Computed values

compound	system	functional	C-H distance in the transition state (breaking bond) [Å]	H-O distance in the transition state (forming bond) [Å]	magnitude of the transition state's imaginary frequency (rigid slab) [cm-1]	net Bader charge on the adsorbate in the transition state [e]	zero-point correction to the forward barrier [eV]
the reaction Rh(acac)(cod)* + O* → Rh(CH3C(O)CHC(CH2)O)(cod)* + OH* on Rh(111) precovered with 5.1 O per nm²	1.57 nm² cell, acac: acetylacetonate, cod: 1,5-cyclooctadiene	rev-vdW-DF2	1.42	1.18	1119	-0.60	-0.14